Calculations on MoWPt2Pd2 (Pmm2) with PBEsol yield an electronic density of states near the Fermi level (within about 0.4 eV) of 0.573 states/eV per atom.

With HSE06, we obtain for Au_Cu in monoclinic Cu1 Pt1 Zn3 (#15) (1 in 6) an electronic density of states near the Fermi level (within about 0.4 eV) of 0.234 states/eV per atom.

Calculations on orthorhombic C8 Nb1 Ta4 V3 (#25) with HISS yield an electronic density of states near the Fermi level (within about 0.4 eV) of 0.284 states/eV per atom.

With r2SCAN+D3(BJ), we obtain for rhombohedral Ag2 Sr3 (#148) an electronic density of states near the Fermi level (within about 0.4 eV) of 0.716 states/eV per atom.

With r2SCAN, we obtain for a neutral N interstitial in Y2RhGa6 (P-3) (27-atom cell) an electronic density of states near the Fermi level (within about 0.4 eV) of 0.392 states/eV per atom.

Calculations on Cd_Al (site 1 of 3) in monoclinic Al5 Ru6 Ti1 (#12) (1 in 15) with r2SCAN yield an electronic density of states near the Fermi level (within about 0.4 eV) of 0.739 states/eV per atom.

With BEEF-vdW, we obtain for Hf_Ta in hexagonal Rh1 Ta2 V3 (#194) (1 in 12) an electronic density of states near the Fermi level (within about 0.4 eV) of 0.995 states/eV per atom.

With HSE06, we obtain for Pt3ZnSb2 (Cmcm) an electronic density of states near the Fermi level (within about 0.4 eV) of 0.304 states/eV per atom.

With HSE06, we obtain for Si substituting for Al in Hf2Al (I4/mcm) (12.5% Si) an electronic density of states near the Fermi level (within about 0.4 eV) of 0.680 states/eV per atom.

Calculations on trigonal Ba1 Ir1 Pt1 S6 (#149) with PBEsol yield an electronic density of states near the Fermi level (within about 0.4 eV) of 0.776 states/eV per atom.

With HSE06, we obtain for neutral Vac_V in orthorhombic Si6 Ta1 V2 (#21) (36-atom cell) an electronic density of states near the Fermi level (within about 0.4 eV) of 0.270 states/eV per atom.

Calculations on Sn substituting for Al (site 2 of 4) in Mo3Al8 (C2/m) (1 in 24) with r2SCAN yield an electronic density of states near the Fermi level (within about 0.4 eV) of 0.190 states/eV per atom.

Calculations on Ag_Ir in rhombohedral Ba6 Ir1 Pt2 (#148) (1 in 4) with HSE06 yield an electronic density of states near the Fermi level (within about 0.4 eV) of 0.564 states/eV per atom.

Calculations on neutral V_Ca in tetragonal Ca2 Ni3 P4 (#115) (36-atom cell) with r2SCAN yield an electronic density of states near the Fermi level (within about 0.4 eV) of 0.533 states/eV per atom.

Calculations on Zn substituting for Pd (14-fold site) in Pd5AuIn3 (P63/mcm) (1 in 20) with PBEsol yield an electronic density of states near the Fermi level (within about 0.4 eV) of 0.359 states/eV per atom.

With r2SCAN, we obtain for rhombohedral Al4 Gd1 Ge2 Ni1 (#166) an electronic density of states near the Fermi level (within about 0.4 eV) of 0.214 states/eV per atom and a largest local magnetic moment (spin contribution) of 7.080 μ_B.

Calculations on tetragonal Al2 Cu1 Pt2 (#127) with HSE06 yield an electronic density of states near the Fermi level (within about 0.4 eV) of 0.183 states/eV per atom.

Calculations on Nb_Co in cubic Laves phase TiCo2 (1 in 16) with optB86b-vdW yield an electronic density of states near the Fermi level (within about 0.4 eV) of 1.404 states/eV per atom.

Calculations on trigonal Ag1 In2 Sc3 (#164) with r2SCAN+rVV10 yield an electronic density of states near the Fermi level (within about 0.4 eV) of 0.733 states/eV per atom.

Calculations on rhombohedral Co3 Ge1 Y2 (#166) with r2SCAN (remark: doubtful: the cells may be in different spin or electronic states, so their differences needn't come from the stated change) yield an electronic density of states near the Fermi level (within about 0.4 eV) of 1.034 states/eV per atom.

Calculations on Hf substituting for Ca in Ca2CuO3 (Immm) (1 in 10) with HISS yield an electronic density of states near the Fermi level (within about 0.4 eV) of 0.153 states/eV per atom.

Calculations on monoclinic Mo1 Se4 Ta1 (#8) with BEEF-vdW yield an electronic density of states near the Fermi level (within about 0.4 eV) of 0.319 states/eV per atom.

With r2SCAN, we obtain for monoclinic C5 Ta2 Zr4 (#12) an electronic density of states near the Fermi level (within about 0.4 eV) of 0.275 states/eV per atom, a Voigt–Reuss–Hill shear modulus of 158.6 GPa, a VRH-averaged elastic modulus E of 384.0 GPa, a Hill-averaged Poisson ratio of 0.211, a longitudinal sound velocity v_l (polycrystalline) of 7.001 km/s and a transverse elastic wave velocity in the polycrystal of 4.238 km/s.

Calculations on Cd substituting for Al (next to 3 Al, 2 Ni and 3 Pt) in PtNi3Cu2Al4 (P3m1) (1 in 16) with PBEsol yield an electronic density of states near the Fermi level (within about 0.4 eV) of 0.490 states/eV per atom.